Crystal  Case  Method  Remark  Result
amorphous InGaZnO_x (In/Ga/Zn molar ratio 2/1/2)  In atom (neighbours O at 2.09, 2.11, 2.12, 2.19 and 2.24 Å; nearest metal Ga at 3.25 Å; 2.36 Å from the defect) at an O vacancy (charge +2; the missing O was bonded to 2 In, 1 Ga and 1 Zn; nearest metals Zn at 2.0 Å, Ga at 2.4 Å, In at 2.4 Å, In at 2.4 Å and Zn at 3.2 Å)  LAK ΔSCF on r2SCAN geometries  not checked against measurements; a learned potential made the glass; includes a lasting rearrangement of the glass; without the cell's charged background, about 0.2 eV higher per unit of positive charge  In 3d core-level binding energy shift relative to the In average in the defect-free film 0.68 eV
amorphous InGaZnO4 of low density (5.24 g/cm³)  O atom (bonded to 1 In, 2 Ga and 1 Zn; 3.91 Å from the defect) at an O vacancy (charge 0; the missing O was bonded to 2 In and 2 Zn; nearest metals In at 2.1 Å, In at 2.1 Å, Zn at 2.5 Å, Zn at 2.6 Å and Ga at 3.7 Å)  LAK on r2SCAN geometries  such values missed their lab check; a learned potential made the glass; includes a lasting rearrangement of the glass  ¹⁷O quadrupole coupling C_Q (eQV_zz/h) -2.64 MHz
Ru (0001), bare  H2O adsorbed on a full inhibitor layer of hexanethiol (bound by HexSH → C6H13S* + ½ H2; 5.7 per nm²), supercell area 1.57 nm², p_gas = 10 Pa  transition-state theory on r2SCAN+rVV10  this method missed its lab check on layers' densities and losses  log10 θ_mol,eq (fractional, non-reactive) at 250 °C -8.0
amorphous SiO₂ with 4.1×10¹⁴ OH/cm²  reaction O-H* + HfI4 → O-HfI3* + HI, in-plane cell area 1.45 nm²  ωB97M-V//r2SCAN+rVV10  r2SCAN+rVV10 missed its lab check on barriers; one patch of a glass that a learned potential made; the slab has a lower form  transition-state energy relative to the separated reactants -0.83 eV